GGA-PBE run on (100) GeMnSn surface [P4/nmm, #129], t_film = 6.5 Å (remark: not the ground state) finished: vacuum work function = 4.40 eV
LDA run on (001) GeRu2Si surface [P21, #4], t_film = 9.7 Å finished: vacuum work function = 4.84 eV
GGA-PBE run on (100) double perovskite strontium nickel molybdate surface [I4/m, #87], t_film = 8.4 Å (remark: not the ground state) finished: vacuum work function = 4.89 eV
GGA-PBEsol run on (010) C2GeSi3 surface [Cc, #9], t_film = 5.1 Å finished: vacuum work function = 5.10 eV
revPBE run on (0001) 4H-silver surface, t_film = 4.7 Å finished: vacuum work function = 4.26 eV [observed: Ag (Fm-3m): work function 4.64 eV]
rev-vdW-DF2 run on LaCu2Ge2 [I4/mmm], (100) surface, 4.2 Å film finished: vacuum work function = 4.04 eV
LDA run on (110) AgLi2Pb surface [F-43m, #216], t_film = 7.0 Å finished: vacuum work function = 4.13 eV
GGA-PBEsol run on FeCoB2 [Pmn21], (100) surface, 4.5 Å film finished: vacuum work function = 5.21 eV
GGA-PBEsol run on (10-10) CoNi2Si6 surface [P-3m1, #164], t_film = 13.1 Å finished: vacuum work function = 4.84 eV
r²SCAN run on 1T-TiSSe [P3m1], sheet, 1 layer (remark: doubtful) finished: vacuum work function = 5.50 eV
r²SCAN run on (10-10) NiRu surface [R-3m, #166], t_film = 6.0 Å finished: vacuum work function = 4.79 eV
optB88-vdW run on (001) Pd2S3Te surface [P21, #4], t_film = 18.6 Å (remark: doubtful: the cells may differ in a second way, such as a distortion that only some of them made, so their differences needn't come from the stated change) finished: vacuum work function = 4.74 eV
GGA-PBEsol run on Al (aluminum), (111) face, t_film = 11.6 Å finished: vacuum work function = 4.18 eV [observed: work function 4.3 eV (single crystal, (111) face)]
r²SCAN run on Ti2SiGe [C2/m], (010) surface, 5.5 Å film finished: vacuum work function = 4.14 eV
GGA-PBEsol run on (111) fluorite-type cobalt disilicide surface, t_film = 9.2 Å finished: vacuum work function = 5.22 eV [observed: CoSi2 (Fm-3m): work function 4.4 eV (approximate mid-value of reported values)]
GGA-PBE run on (010) Ge2ScSi2V surface [Amm2, #38], t_film = 5.4 Å finished: vacuum work function = 4.00 eV
GGA-PBE run on (110) AuCuPtRu surface [Pmm2, #25], t_film = 9.0 Å finished: vacuum work function = 5.19 eV
GGA-PBE run on GeMgMn, thin (001)-oriented layer, roughly 13 Å in thickness, outermost Mg sites occupied by Ga finished: vacuum work function = 4.63 eV
GGA-PBEsol run on (001) B20 AlPt surface, t_film = 7.3 Å finished: vacuum work function = 4.61 eV
WC run on (100) AsMo2P surface [Pmn21, #31], t_film = 4.9 Å finished: vacuum work function = 4.44 eV
GGA-PBE run on (010) NbSn2 surface [Fddd, #70], t_film = 7.4 Å finished: vacuum work function = 4.07 eV
GGA-PBEsol run on Ni2TlS2 [I4/mmm], (101) surface, 3.6 Å film finished: vacuum work function = 4.65 eV
LDA run on Bi2GeTe4, neutral Ge on the Bi site (site 1 of 2) in a sheet, 28-atom host supercell (remark: doubtful) finished: vacuum work function = 5.42 eV
r²SCAN run on (001) FeSi-type AuBe surface, t_film = 4.7 Å finished: vacuum work function = 4.72 eV
GGA-PBEsol run on rock-salt ZrN [Fm-3m], (110) surface, 6.5 Å film finished: vacuum work function = 3.02 eV [observed: ZrN (Fm-3m): work function 3.9 eV]
r²SCAN run on (100) Ni2RuSi6 surface [I4/mmm, #139], t_film = 3.9 Å finished: vacuum work function = 4.51 eV
GGA-PBEsol run on (110) AuInSn2 surface [P4/mmm, #123], t_film = 9.7 Å finished: vacuum work function = 4.23 eV
GGA-PBEsol run on WMo [Cmmm], (010) surface, 6.7 Å film finished: vacuum work function = 4.83 eV
GGA-PBE run on (11-20) CoGe2NiSi2 surface [R-3m, #166], t_film = 7.7 Å finished: vacuum work function = 4.84 eV
GGA-PBE run on Se4SnZr [P2/m, #10], 2D slab, 3-layer stack finished: vacuum work function = 5.81 eV
GGA-PBE run on PtSeTe, neutral vacancy on the Se sublattice (site 1 of 3) in a sheet, 36-atom host supercell (remark: doubtful) finished: vacuum work function = 5.04 eV
vdW-DF-cx run on (10-10) Hf3S3Sb2 surface [P-62m, #189], t_film = 18.7 Å finished: vacuum work function = 4.25 eV